Computed values

Task: estimate the DFT-r2SCAN result for the (100) surface of Rh3Cu7 (space group C2/m) (12.9 Å film) (remark: doubtful).
Answer: density of states within about 0.2 eV of the Fermi level 1.005 states/eV per atom

Q: What does DFT-PBEsol give for a neutral missing oxygen atom (site 7 of 8) in Cd3In2GeO8 (space group Cm) (simulation box of 28 atoms)?
A: The mean outward shift of the defect site's first shell of neighbours is -0.202 Å and the largest shift of a host atom is 0.372 Å.